Computed values

monoclinic CuLuSe₂ in C2/m by DFT (r2SCAN) => shear modulus (Hill average) 32.94 GPa, Young's modulus (Hill average) 83.30 GPa, Poisson's ratio (Hill average) 0.264, longitudinal speed of sound in a polycrystal 3.730 km/s, transverse speed of sound in a polycrystal 2.111 km/s
cubic ZrSr₆O₈ in Fm3̄m by DFT (PBEsol) => shear modulus (Hill average) 58.52 GPa, Young's modulus (Hill average) 145.1 GPa, elastic constant C11 176.7 GPa, elastic constant C12 51.11 GPa, elastic constant C44 55.84 GPa
YAu5 in P6/mmm by MACE-MPA-0 (machine-learned potential) => shear modulus (Hill average) 25.73 GPa, Young's modulus (Hill average) 71.42 GPa, elastic constant C11 156.1 GPa, elastic constant C12 88.45 GPa, elastic constant C13 76.07 GPa, elastic constant C33 162.6 GPa
orthorhombic GeHfO₄ in Cmmm by PET-OMAD-S+D3(BJ) (machine-learned potential) => shear modulus (Hill average) 111.0 GPa, Young's modulus (Hill average) 286.8 GPa, Poisson's ratio (Hill average) 0.292, longitudinal speed of sound in a polycrystal 6.834 km/s, transverse speed of sound in a polycrystal 3.705 km/s, elastic Debye temperature 557.1 K
tetragonal SnNiCu in P4₂/mmc by PET-OMat-S (machine-learned potential) => shear modulus (Hill average) 41.66 GPa, Young's modulus (Hill average) 110.9 GPa, elastic constant C11 194.5 GPa, elastic constant C12 22.42 GPa, elastic constant C13 95.53 GPa, elastic constant C33 193.7 GPa
trigonal AlAgS₂ in P3m1 by DFT (PBEsol) => shear modulus (Hill average) 35.75 GPa, Young's modulus (Hill average) 94.46 GPa, elastic constant C11 135.5 GPa, elastic constant C12 52.28 GPa, elastic constant C13 58.45 GPa
orthorhombic CuLi₄NBrCl in Imm2 by MACE-MPA-0+D3(BJ) (machine-learned potential) => shear modulus (Hill average) 20.37 GPa, Young's modulus (Hill average) 51.47 GPa, highest zone-centre vibration of the computed cell 753.4 cm⁻¹, energy of mixing from Li4CuNBr2 and Li4CuNCl2 in the Immm structure 0.669 meV/atom, Poisson's ratio (Hill average) 0.263, longitudinal speed of sound in a polycrystal 4.653 km/s
monoclinic In₂TlNaCl₄ in P2/m by SevenNet-0 (machine-learned potential) => shear modulus (Hill average) 6.65 GPa, Young's modulus (Hill average) 18.16 GPa, Poisson's ratio (Hill average) 0.365, longitudinal speed of sound in a polycrystal 2.787 km/s, transverse speed of sound in a polycrystal 1.286 km/s, elastic Debye temperature 137.5 K